Simulation summary

compound & functional & remark & adatom–surface-atom exchange energy [eV] \\
\hline
isolated Ti adatom on strained Cu(110) (in-plane ε$_{xx}$ = ε$_{yy}$ = −3%) & r2SCAN+rVV10 & the adatom is metastable, as it's lower once it enters or rearranges the surface & -0.150 \\
a single W adatom on Al(111) with In in a quarter of its top layer & r2SCAN+rVV10 & the adatom is metastable, as it's lower once it enters or rearranges the surface; functionals disagree on its spin; the added element's arrangement is assumed & -3.227 \\